Computed values

Compound & Case & Functional & Result \\
\hline
first transition state in the aqueous cleavage of the B-O bond of B(OH)2-OSi(OH)3 (a cluster model of borosilicate glass) by water & 6 further explicit waters, in pure water, associative path; at this point: B-O forms & B3LYP-D4/C-PCM & B-O distance (bond to the leaving group) 1.398 Å; magnitude of the imaginary frequency 236 cm-1; B-O distance (forming bond) 2.009 Å; angle between the forming bond and the bond to the leaving group 101 degrees \\
the reactant complex of the gas-phase ligand exchange Ir(acac)(cod) + BCl3 → Ir(cod)Cl + BCl2OC(CH3)(CHC(CH3)(O)) & singlet; acac: acetylacetonate, cod: 1,5-cyclooctadiene & ωB97X-D3(BJ) & B-O distance (bond that the reaction forms) 3.21 Å; B-O Mayer bond order (bond that the reaction forms) 0.00 \\
first transition state in the aqueous cleavage of the B-O bond of BF2-OSi(OH)3 (a cluster model of borosilicate glass) by HF with H3PO4 & 3 further explicit waters, etchant at 1 mol/L, its parts already together, associative path; at this point: B-F forms and 2 H transfers & B3LYP-D4/C-PCM & B-O distance (bond to the leaving group) 1.351 Å; magnitude of the imaginary frequency 150 cm-1; B-F distance (forming bond) 2.049 Å; angle between the forming bond and the bond to the leaving group 101 degrees \\
intermediate in the aqueous cleavage of the B-O bond of B(OH)F-OSi(OH)3 (a cluster model of borosilicate glass) by H2F3⁻ & 3 further explicit waters, etchant at 1 mol/L, associative path; at this point: adduct & B3LYP-D4/C-PCM & B-O distance (bond to the leaving group) 1.435 Å \\
the second transition state in the aqueous cleavage of the B-O bond of B(OH)2-OSi(OH)3 (a cluster model of borosilicate glass) by H3PO4 & no further explicit waters, etchant at 1 mol/L, associative path; at this point: B-O breaks & B3LYP-D4/C-PCM & B-O distance (bond to the leaving group) 1.793 Å; magnitude of the imaginary frequency 90 cm-1 \\